First-principles data

With HSE06 + SOC, we obtain for electrons in the conduction band of AgAlSnSe4 [I-4, no. 82] a Seebeck coefficient at 600 K (doping 1e+18 per cm³) of -391 μV/K, a Seebeck coefficient at 600 K (doping 1e+19 per cm³) of -204 μV/K and a Seebeck coefficient at 600 K (doping 1e+20 per cm³) of -82 μV/K.